First-principles data

Q: What does DFT (r2SCAN) give for PtPd$_2$NaSi$_2$ in Imm2?
A: The average Bader volume of Na is 9.1 Å3, the average Bader volume of Pd is 20.0 Å3, the average Bader volume of Pt is 23.7 Å3 and the average Bader volume of Si is 12.7 Å3.